Calculated properties

tetragonal ordered Sc0.75In0.25N in I4/mmm by HSE → calculated E_gap 1.6 eV
cubic TaCu3 in Pm-3m, with the lattice vectors of TaCo3 by HSE12 (remark: without LO-TO splitting) → maximum zone-center phonon frequency (no LO-TO splitting) 250 cm-1